According to r2SCAN+rVV10, Pr3RhTe4 (No. 9) has a V/N of 28.6 Å3/atom.
According to r2SCAN, Sr3Ca3Sc2Ir2O12 (R32) has a V/N of 13.0 Å3/atom.